First-principles data

[r2SCAN+D3(BJ)] InGaSSe [R3m], 2D form, 2 ML (remark: doubtful): electron affinity = 4.29 eV
[hybrid DFT (HSE06)] RuGe [Pm-3m], neutral ruthenium-on-germanium antisite (RuGe), 32-atom host supercell: computed gap between filled and empty levels = 0.000 eV